First-principles data

1. interstitial B solute at the [1-10] Σ9 (221) symmetric tilt grain boundary in CsCl-type RuAl, most stable interstitial site, solute coverage of 1 atom per 0.80 nm²: r²SCAN (remark: not checked against measurements) segregation energy referenced to an interstitial site in bulk RuAl (negative values favor segregation) -1.78 eV